DFT results

orthorhombic In₃Zn₃Pt₂PdZr₃ (space group #44) was studied in HSE06, where its density of states within about 0.4 eV of the Fermi energy equals 0.301 states/eV per atom and its ZrPtZnIn–ZrPdZnIn mixing energy (F4̄3m endmembers as reference) equals -1.182 meV/atom.